Calculated properties

Within r2SCAN+rVV10, an N atom (in C4H11NSi; bonded to 2 C and Si, and to Ru of the surface) of reacted SiH3(NEt2) (split into C4H11NSi (on O and Ru) and 2 × H (on Ru)) on O-precovered Ru(0001) (0.25 ML, hcp sites, 2×2) (at a coverage of 0.99/nm²) (remark: other products may be lower) is found to have a distance from N to its nearest bonded C neighbour of 1.48 Å, a longest N–C bond length of 1.49 Å, an internuclear distance of the nitrogen-silicon bond of 1.83 Å, a nitrogen–ruthenium bond distance to the surface of 2.24 Å and a vertical offset Δz from the highest non-H atom of the pre-adsorption surface of 1.1 Å.
Within r2SCAN+rVV10, an N atom (in C6H18MoN3; bonded to 2 C and Mo; accepting an H bond from O; one of 3 alike) of the adsorbed product of the step O-H* + Mo(NMe2)4 → O-Mo(NMe2)3* + HNMe2 on α-cristobalite SiO2(101) with 4.9 single silanols per nm² (coverage 0.61 per nm²) (remark: the product may have lower forms) is found to have a distance from N to its nearest bonded C neighbour of 1.46 Å, a longest N–C bond length of 1.47 Å, an internuclear distance of the nitrogen-molybdenum bond of 1.96 Å, a H···A hydrogen-bond length (accepted from O) of 1.76 Å and a vertical offset Δz from the highest non-H atom of the pre-adsorption surface of 2.1 Å.
An N atom (in C6H14NSi; bonded to 2 C and Si) of reacted SiH3(NiPr2) (split into C6H14NSi (on Ta) and 3 × H (on Ta)) on pristine tantalum (110) substrate (at a coverage of 0.81/nm²) was studied in r2SCAN+rVV10 (remark: other products may be lower), where its distance from N to its nearest bonded C neighbour equals 1.47 Å, its longest N–C bond length equals 1.48 Å, its internuclear distance of the nitrogen-silicon bond equals 1.71 Å and its vertical offset Δz from the highest non-H atom of the pre-adsorption surface equals 3.5 Å.